Computed values

Compound  System  Functional  Mean internuclear distance r of the bonds taking part in the stretch [Å]
SiO₂(101) (α-cristobalite, 4.9 single silanols/nm²)  band of the symmetric Si-C stretch of CH3 bonded to Si (mixed with the symmetric Si-O stretch of O bonded to two Si; one mode per cell) at the reacting site before the step O-SiMe3* + Sn(NMe2)4 → O-Sn(NMe2)3* + SiMe3(NMe2) (earlier: SiMe3(NMe2) binds at O-H and loses NMe2 as HNMe2), 1.6 nm² cell  rev-vdW-DF2  1.871